First-principles data

We ran r²SCAN on a 4H-SiC crystal grown in hydrogen (10^−1 bar, 2200 °C, anion share 1) with Al incorporated at 10^19.45 cm⁻³ (remark: hydrogen from H2 or its compound with the anion, whichever gives it the lower chemical potential) and found that its base-10 logarithm of the hole concentration per cm³ is 18.70, its decimal logarithm of the compensation charge density in cm⁻³ is 14.28, its log10 concentration at the solubility limit (at./cm³) is 20.65 and its thermodynamic supersaturation is -1.15 eV.